Compound, Symmetry, System, Theory, Remark, a_iso(⁷³Ge) [MHz], Anisotropic ⁷³Ge hyperfine coupling constant b (A∥ = a + 2b) [MHz]
zincblende Si0.5Ge0.5, F-43m, "substitutional copper impurity at the silicon site, an ordered alloy, charge 0, spin 1/2, about Cs symmetry, nucleus: Ge with 1 Cu at 2.39 Å and 3 Si at 2.39 to 2.40 Å, with the most spin", DD-PBE0 on HSE06 geometries, "not the lowest state that a search found; not HSE06's ground state; probably depends on the cell's size; a mean over unlike nuclei or directions; sensitive to the k-mesh; rough, as it's sensitive to the k-mesh; the isotropic part lacks core polarization", -50.3, -10.2
rutile GeO2, P4_2/mnm, "defect pair of a germanium monovacancy and a substitutional fluorine impurity at the oxygen site, charge -2, spin 1/2, about Cs symmetry, nucleus: Ge with 6 O at 1.74 to 1.97 Å, 1.91 Å from the atom with the most spin", DD-PBE0 on HSE06 geometries, the isotropic part lacks core polarization, 10.2, 0.34